Calculated properties

At the r2SCAN level, an O atom (bonded to 3 In, 1 Ga and 1 Zn; 2.48 Å from the defect) at an O vacancy holding one H (charge +1; as H on metal; the missing O was bonded to 1 In, 1 Ga and 2 Zn; nearest metals Ga at 2.0 Å, Zn at 2.2 Å, Zn at 2.4 Å, In at 3.0 Å and Ga at 3.1 Å) in amorphous-phase InGaZnO₄ (remark: such values missed their lab check; a learned potential made the glass) shows a ¹⁷O C_Q of 2.29 MHz and an electric-field-gradient (EFG) asymmetry η of 0.31.